First-principles data

* corundum (alumina), complex of O-site C and Al-site Ge, charge state 0, total spin 1/2, approximate point group C1: PBEsol on HSE06 geometries N↑ − N↓ summed over all Al atoms 0.08 electrons, N↑ − N↓ summed over all C atoms 0.70 electrons, N↑ − N↓ summed over all Ge atoms 0.01 electrons, N↑ − N↓ summed over all O atoms 0.20 electrons